DFT results

1. tetragonal Ti4CN(100) (I-4m2), 8.3 Å thin film: PET-MAD-S 1.6 (machine-learned potential) surface energy 2.18 J/m2
2. ThCr2Si2-type BaRh2As2(101), 7.7 Å thin film: r2SCAN+rVV10 (remark: doubtful: it includes the strain energy of another functional's geometry) surface energy 1.00 J/m2
3. monoclinic ZrTiSiGe(010) (P2_1/m), 7.4 Å thin film: PBEsol surface energy 1.87 J/m2
4. orthorhombic LaNiSi2(001) (Cmcm), 4.1 Å thin film: MACE-MPA-0 (machine-learned potential) surface energy 1.21 J/m2
5. orthorhombic Zr2NbCN2(010) (Imm2), 6.8 Å thin film: LDA (remark: doubtful: it includes the strain energy of another functional's geometry) surface energy 1.76 J/m2
6. orthorhombic TaNbAsP(010) (Imm2), 3.4 Å thin film: PET-MAD-S 1.6 (machine-learned potential) surface energy 1.93 J/m2
7. trigonal InAlNSb(11-20) (P3m1), 3.9 Å thin film: CHGNet 0.3.0 (machine-learned potential) surface energy 0.26 J/m2
8. trigonal MgCdSTe(11-20) (P3m1), 8.6 Å thin film: SevenNet-0 (machine-learned potential) surface energy 0.23 J/m2
9. monoclinic YGaAl2N4(010) (C2/m), 6.1 Å thin film: r2SCAN surface energy 1.88 J/m2
10. orthorhombic TiSi(010) (Cmmm), 8.3 Å thin film: PBE (remark: doubtful: it includes the strain energy of another functional's geometry) surface energy 1.13 J/m2
11. FeSb2 (Pnnm), (110) surface, 8.6 Å film: PET-OMat-S (machine-learned potential) surface energy 0.87 J/m2
12. rhombohedral Ag(0001) (R-3m), 14.0 Å thin film: revPBE (remark: doubtful: it includes the strain energy of another functional's geometry) surface energy 0.59 J/m2; vs measured: Ag (Fm-3m): mean surface energy 1.1 J/m² (at the melting point)
13. VCoSi (F-43m), (110) surface, 9.5 Å film: PBEsol surface energy 2.99 J/m2
14. Pt2Pd3 (Immm), (001) surface, 7.0 Å film: EAM (force field) surface energy 1.75 J/m2
15. MgHf2O5 (Cmcm), (001) surface, 5.2 Å film: MACE-MPA-0 (machine-learned potential) surface energy 1.67 J/m2
16. ZrRuP (Pnma), (010) surface, 3.9 Å film: PET-MAD-S 1.6 (machine-learned potential) surface energy 2.28 J/m2
17. phenacite-type Ge3N4(0001), 4.6 Å thin film: PBE (remark: doubtful: it includes the strain energy of another functional's geometry) surface energy 2.01 J/m2
18. chalcopyrite ZnGeAs2(110), 8.1 Å thin film: PBE surface energy 0.57 J/m2
19. monoclinic Ag3O4(010) (P2_1/c), 4.6 Å thin film: PBEsol surface energy 1.05 J/m2
20. tetragonal YRu2Si2(100) (I4/mmm), 4.1 Å thin film: PET-OMat-S (machine-learned potential) surface energy 2.13 J/m2
21. tetragonal W2Ga5(100) (P4/mbm), 9.1 Å thin film: PET-MAD-S 1.6 (machine-learned potential) surface energy 1.64 J/m2
22. rhombohedral InScZnO4(11-20) (R3m), 5.1 Å thin film: SevenNet-0 (machine-learned potential) surface energy 1.02 J/m2
23. InTe (Fm-3m), (001) surface, 12.6 Å film: SevenNet-0 (machine-learned potential) surface energy 0.09 J/m2
24. hexagonal MoPb2(0001) (P6_222), 10.1 Å thin film: MACE-MPA-0 (machine-learned potential) surface energy 0.45 J/m2